DFT results

r2SCAN predicts that a Ga atom (bonded to 4 O; 3.47 Å from the defect) at interstitial H (charge +1; as a hydroxyl; nearest metals Zn at 2.4 Å, Ga at 2.5 Å, Ga at 2.6 Å, In at 2.8 Å and In at 3.0 Å) in amorphous InGaZnO4 of low density (4.75 g/cm³) (remark: such values missed their lab check; a learned potential made the glass; includes a lasting rearrangement of the glass) has a ⁷¹Ga C_Q of 14.4 MHz and a quadrupole asymmetry parameter η of 0.42.
r2SCAN gives a Ga atom (bonded to 5 O; 3.97 Å from the defect) at an O vacancy (charge 0; the missing O was bonded to 3 Ga; nearest metals Ga at 1.7 Å, Ga at 1.9 Å, Ga at 3.1 Å, Ga at 3.2 Å and Ga at 3.7 Å) in Ga2O3 in the amorphous phase (remark: such values missed their lab check; a learned potential made the glass; includes a lasting rearrangement of the glass) a ⁷¹Ga C_Q of -20.2 MHz and a quadrupole asymmetry parameter η of 0.38.
LAK on r²SCAN geometries predicts that a Ga atom (bonded to 4 O; 3.19 Å from the defect) at an O vacancy holding one H (charge +1; as H on metal; the missing O was bonded to 2 In and 1 Zn; nearest metals In at 1.9 Å, Zn at 2.3 Å, In at 2.6 Å, Ga at 2.9 Å and Ga at 3.3 Å) in amorphous 3:2:1 indium-gallium-zinc oxide (remark: such values missed their lab check; a learned potential made the glass; includes a lasting rearrangement of the glass; the sign means little, as η is near 1) has a ⁷¹Ga C_Q of -9.7 MHz.
r2SCAN gives a Ga atom (bonded to 4 O; 2.86 Å from the defect) at an O vacancy holding one H (charge +1; as H on metal; the missing O was bonded to 1 In, 1 Ga and 2 Zn; nearest metals Zn at 1.9 Å, Zn at 2.0 Å, Ga at 2.9 Å, Ga at 3.0 Å and In at 3.7 Å) in amorphous 4:2:3 indium-gallium-zinc oxide (remark: such values missed their lab check; a learned potential made the glass; includes a lasting rearrangement of the glass) a ⁷¹Ga C_Q of 20.7 MHz and a quadrupole asymmetry parameter η of 0.37.
r2SCAN gives a Ga atom (bonded to 4 O at 1.83 to 1.89 Å) (the higher in coupling of 2 such) in amorphous 3:1:1 indium-gallium-zinc oxide (defect-free, melt-quenched sample 1) (remark: such values missed their lab check; a learned potential made the glass) a ⁷¹Ga C_Q of 22.2 MHz and a quadrupole asymmetry parameter η of 0.43.
HSE06 on r²SCAN geometries predicts that a Ga atom (bonded to 4 O; 3.03 Å from the defect) at an O vacancy holding two H (charge +2; as one H on metal and a hydroxyl; the missing O was bonded to 1 In, 2 Ga and 1 Zn; nearest metals Zn at 1.8 Å, In at 2.0 Å, Ga at 2.4 Å, Ga at 2.8 Å and Ga at 3.2 Å) in amorphous In-Ga-Zn oxide (In:Ga:Zn = 1:2:1) (remark: such values missed their lab check; a learned potential made the glass; includes a lasting rearrangement of the glass) has a ⁷¹Ga C_Q of 15.5 MHz.
r²SCAN with semicore states predicts that a Ga atom (bonded to 4 O at 1.84 to 1.89 Å) in amorphous 1:3:2 indium-gallium-zinc oxide (defect-free, melt-quenched sample 1) (remark: such values missed their lab check; a learned potential made the glass) has a ⁷¹Ga C_Q of -12.2 MHz.
r2SCAN gives a Ga atom (bonded to 4 O; 3.04 Å from the defect) at an O vacancy holding one H (charge -1; as H on metal; the missing O was bonded to 2 Ga and 1 Zn; nearest metals Ga at 1.3 Å, Ga at 2.0 Å, Zn at 2.1 Å, Ga at 3.1 Å and Ga at 3.3 Å) in amorphous Ga-Zn oxide (Ga:Zn = 2:1) (remark: such values missed their lab check; a learned potential made the glass; metals trap two of the electrons, and in HSE06 such forms are almost never as stable as charge +1) a ⁷¹Ga C_Q of -14.3 MHz and a quadrupole asymmetry parameter η of 0.54.
r2SCAN predicts that a Ga atom (bonded to 4 O; to 5 O without the defect; 3.52 Å from the defect) at an O vacancy holding one H (charge -1; as H on metal; the missing O was bonded to 2 In and 1 Ga; nearest metals Ga at 1.7 Å, In at 2.3 Å, In at 2.4 Å, Ga at 3.1 Å and In at 3.2 Å) in amorphous indium gallium oxide with an atomic In:Ga ratio of 1:1 (remark: such values missed their lab check; a learned potential made the glass; metals trap two of the electrons, and in HSE06 such forms are almost never as stable as charge +1) has a ⁷¹Ga C_Q of -18.9 MHz and a quadrupole asymmetry parameter η of 0.15.
r2SCAN predicts that a Ga atom (bonded to 5 O; 3.75 Å from the defect) at interstitial H (charge -1; as a hydroxyl; nearest metals Zn at 2.3 Å, In at 2.5 Å, In at 2.6 Å, In at 2.6 Å and In at 2.8 Å) in amorphous 4:1:1 indium-gallium-zinc oxide (remark: such values missed their lab check; a learned potential made the glass; it may ionize in a larger cell; metals trap two of the electrons, and in HSE06 such forms are almost never as stable as charge +1) has a ⁷¹Ga C_Q of -20.6 MHz and a quadrupole asymmetry parameter η of 0.82.
r2SCAN predicts that a Ga atom (bonded to 4 O; 3.14 Å from the defect) at an O vacancy holding two H (charge +2; as one H on metal and a hydroxyl; the missing O was bonded to 1 In and 3 Zn; nearest metals Zn at 1.9 Å, Zn at 2.0 Å, Zn at 2.4 Å, In at 2.6 Å and Ga at 3.1 Å) in amorphous 1:1:4 indium-gallium-zinc oxide (remark: such values missed their lab check; a learned potential made the glass) has a ⁷¹Ga C_Q of 10.2 MHz and a quadrupole asymmetry parameter η of 0.39.
LAK on r²SCAN geometries predicts that a Ga atom (bonded to 4 O at 1.85 to 1.87 Å) (the higher in coupling of 2 such) in amorphous Ga-Zn oxide (Ga:Zn = 5:1) (defect-free, quenched sample 2) (remark: such values missed their lab check; a learned potential made the glass) has a ⁷¹Ga C_Q of 18.9 MHz.
r2SCAN predicts that a Ga atom (bonded to 4 O at 1.83 to 1.86 Å) in amorphous In-Ga-Zn oxide (In:Ga:Zn = 5:1:3) (defect-free, quenched sample 2) (remark: such values missed their lab check; a learned potential made the glass) has a ⁷¹Ga C_Q of 10.6 MHz and a quadrupole asymmetry parameter η of 0.60.
HSE06 on r²SCAN geometries predicts that a Ga atom (bonded to 5 O and 1 H; to 5 O without the defect; 1.97 Å from the defect) at interstitial H (charge -1; as H on metal; nearest metals Ga at 1.6 Å, Ga at 2.0 Å, Zn at 2.6 Å, Zn at 3.1 Å and In at 3.3 Å) in amorphous 2:1:3 indium-gallium-zinc oxide (remark: such values missed their lab check; a learned potential made the glass; usually not the lowest form at this charge) has a ⁷¹Ga C_Q of 19.7 MHz.